Crystal & Case & Functional & Remark & C_Q(⁶⁹Ga) [MHz] & net unpaired spin inside the atomic Voronoi polyhedron [electrons] \\
\hline
wurtzite GaN & Fe_{Ga}–Be_{Ga} center, charge 0, spin 3, about C1 symmetry, nucleus: Ga with 4 N at 1.93 to 1.95 Å, 3.16 Å from the atom with the most spin & DD-PBE0 on HSE06 geometries & a state with opposed spins is lower; not HSE06's ground state & 13.0 & 0.005 \\